{"compound": "Si", "system": "(Se_Si–Oᵢ) defect complex, ground-state structure at each charge state q", "method": "DD-r2SCAN", "(+/0) charge transition level above the VBM [eV]": 0.88, "pressure coefficient of ε(+1/0) − EV [meV/GPa]": -10, "shift per unit pressure of the (+1/0) trap depth measured from the conduction band edge, EC − ET [meV/GPa]": -7}
{"compound": "(0001)-oriented α-Al₂O₃ with its surface hydroxylated to 15.3 bridging OH per nm²", "system": "N atom (in a molecule with no bond to the surface; bonded to C and Mo; one of 2 alike) of intact adsorbed Mo(NtBu)2(NMe2)2, adsorbate coverage of 0.73 per nm²", "method": "HSE06 ΔSCF on r2SCAN+rVV10 geometries", "remark": "not checked against measurements", "core-level N 1s binding-energy shift (relative to N bonded to C and Mo in gaseous Mo(NtBu)2(NMe2)2) [eV]": -0.64}
{"compound": "amorphous InGaO_x (In/Ga = 1/2)", "system": "In atom (bonded to 6 O; 3.18 Å from the defect) at an O vacancy holding one H (charge -1; as H on metal; the missing O was bonded to 2 Ga; nearest metals Ga at 1.4 Å, Ga at 1.7 Å, Ga at 2.6 Å, In at 2.9 Å and In at 3.5 Å)", "method": "HSE06 on r2SCAN geometries", "remark": "such values missed their lab check, which had only other elements; a learned potential made the glass; metals trap two of the electrons, and in HSE06 such forms are almost never as stable as charge +1", "¹¹⁵In C_Q [MHz]": 121}
{"compound": "3C-CSi", "system": "(C_Si–C_Si) defect complex, 3C polytype, charge +2, Cs symmetry, local vibrational mode: the 4th highest of 6, mostly of atoms other than the defect's C and C, in a phonon gap", "method": "r²SCAN", "remark": "the structure may be metastable in r2SCAN", "proportion of the vibrational mode's kinetic energy localised on the carbon neighbour with the greater share among the 2 at 1.61 Å from the defect's carbon": 0.23, "mode localisation by kinetic energy fraction on the more weakly participating of 2 C neighbours 1.61 Å from the defect's C": 0.21}